DFT results

ferroelectric SrBi2Ta2O9 by DFT-HSE06 => theoretical direct band gap 3.75 eV, theoretical electronic band gap Eg with SOC included 3.74 eV; vs expt.: band gap 3.94 eV (photoconductivity)
Ag2SiO3 (P212121) by DFT-HSE06 => theoretical direct band gap 2.03 eV